compound  space group  method  result
CaRuGa5  P4/mmm  r2SCAN  mean Bader basin volume (Ca) 12.5 Å³; mean Bader basin volume (Ru) 20.1 Å³; mean Bader basin volume (Ga) 19.0 Å³
W3MoTe6Se2  P-6m2  r2SCAN+rVV10  mean Bader basin volume (W) 16.1 Å³; mean Bader basin volume (Mo) 15.8 Å³; mean Bader basin volume (Te) 29.4 Å³; mean Bader basin volume (Se) 25.8 Å³
Ta2PdSe4S2  C2/m  r2SCAN+rVV10  mean Bader basin volume (Pd) 17.9 Å³; mean Bader basin volume (Ta) 12.6 Å³; mean Bader basin volume (Se) 25.4 Å³; mean Bader basin volume (S) 23.2 Å³
Y-Ni-Al compound Y2Ni9Al  Cmmm  r2SCAN  mean Bader basin volume (Y) 14.2 Å³; mean Bader basin volume (Ni) 14.1 Å³; mean Bader basin volume (Al) 7.0 Å³
ZrTiCr2Fe2  Cm  r2SCAN  mean Bader basin volume (Zr) 14.6 Å³; mean Bader basin volume (Ti) 11.0 Å³; mean Bader basin volume (Cr) 14.4 Å³; mean Bader basin volume (Fe) 15.6 Å³
titanium vanadium nitride Ti4VN4  I4/m  r2SCAN  mean Bader basin volume (Ti) 8.8 Å³; mean Bader basin volume (V) 12.8 Å³; mean Bader basin volume (N) 11.1 Å³
Ti-Ru-Al compound TiRu3Al2  P4/mmm  r2SCAN  mean Bader basin volume (Ti) 8.8 Å³; mean Bader basin volume (Ru) 20.8 Å³; mean Bader basin volume (Al) 5.3 Å³
barium gold antimonide BaAuSb  P-6m2  r2SCAN+rVV10  mean Bader basin volume (Ba) 27.8 Å³; mean Bader basin volume (Au) 30.9 Å³; mean Bader basin volume (Sb) 33.6 Å³
Ir-Pd compound Ir3Pd  I4/mmm  r2SCAN  mean Bader basin volume (Ir) 14.8 Å³; mean Bader basin volume (Pd) 12.8 Å³
europium nickel sulfide EuNi6S8  R-3  r2SCAN  mean Bader basin volume (Eu) 19.7 Å³; mean Bader basin volume (Ni) 10.2 Å³; mean Bader basin volume (S) 20.9 Å³
Ta3NbV8  P3m1  r2SCAN  mean Bader basin volume (Ta) 18.2 Å³; mean Bader basin volume (Nb) 16.7 Å³; mean Bader basin volume (V) 13.5 Å³
Pt (platinum)  P63/mmc  r2SCAN  mean Bader basin volume (Pt) 15.3 Å³
Sc-Ti-Co-Ni compound ScTiCoNi  F-43m  r2SCAN  mean Bader basin volume (Sc) 10.1 Å³; mean Bader basin volume (Ti) 11.0 Å³; mean Bader basin volume (Co) 18.5 Å³; mean Bader basin volume (Ni) 18.6 Å³
rubidium ytterbium niobium oxide Rb2YbNb2O7  I4/mmm  r2SCAN  mean Bader basin volume (Rb) 24.3 Å³; mean Bader basin volume (Yb) 14.4 Å³; mean Bader basin volume (Nb) 9.0 Å³; mean Bader basin volume (O) 13.9 Å³
lanthanum iridium arsenide LaIrAs2  R-3m  r2SCAN  mean Bader basin volume (La) 21.2 Å³; mean Bader basin volume (Ir) 20.6 Å³; mean Bader basin volume (As) 20.4 Å³
ScAg2Sb  P4/mmm  r2SCAN  mean Bader basin volume (Sc) 11.8 Å³; mean Bader basin volume (Ag) 20.6 Å³; mean Bader basin volume (Sb) 27.9 Å³